Q: What does DFT-PBE give for Ru3Ga (P6_3/mmc)?
A: The cell parameter a is 5.453 Å, the cell length c is 4.359 Å, the ρ is 11.03 g/cm^3 and the nearest-neighbor distance averaged over all atoms is 2.671 Å.

Task: estimate the rSCAN result for Hf2ZrTi2N5 (I4/mmm).
Answer: density of electronic states g(E) within roughly 0.2 eV on either side of the Fermi level 0.369 states/eV per atom

Q: What does DFT-PBEsol give for Cd4S3Se (Pmm2) (biaxially strained by +1.6% in the (001) plane)?
A: The atomic volume is 26 A^3/atom.

Q: What does DFT (LDA) give for In4SeS3 (Pm)?
A: The atomic volume is 23 A^3/atom.

Q: What does DFT-PBEsol give for ErTaO2S2 (R-3m)?
A: The net spin moment is 0.5 Bohr magnetons per atom.

Q: What does rev-vdW-DF2 give for Pd2Se3S (P2_1) (+1% [010] uniaxial strain) (remark: doubtful)?
A: The density of electronic states g(E) within roughly 0.4 eV on either side of the Fermi level is 0.253 states/eV per atom.

Q: What does DFT-PBEsol give for ScYN2 (P4/mmm)?
A: The incompressibility is 186 GPa.

Q: What does DFT-PBEsol give for Ta2O5 (Cmmm)?
A: The energy per atom referenced to the Pbam structure is -94.44 meV/atom.